Simulation summary

NaCaYCl6 [P-31c] by r2SCAN+rVV10 shifted to the HSE06 gap → RI at 589 nm (polarization ⊥ c) 1.71, c-axis refractive index at 589 nm 1.69
K2Cu3P4O12F4 [P21/c] by r2SCAN shifted to the HSE06 gap → n at 589 nm along the indicatrix axis 20° from the crystallographic c axis 1.57, 589 nm refractive index along an indicatrix axis inclined at 17° to a 1.61, n (E ∥ b, λ = 589 nm) 1.64
MgGe4V2O12 [P1] by r2SCAN+U shifted to the HSE06 gap → 589 nm refractive index along an indicatrix axis inclined at 15° to a 1.83, n at 589 nm along the indicatrix axis 21° from the crystallographic c axis 1.85, index of refraction at 16° to the b-axis for a wavelength of 589 nm 1.87
AuPS2 [Pm] by r2SCAN+rVV10 shifted to the HSE06 gap → n at 589 nm along the indicatrix axis 4° from the crystallographic c axis 2.84, n (E ∥ b, λ = 589 nm) 2.90, refractive index n for 589 nm light polarised nearly normal to the b–c plane 2.93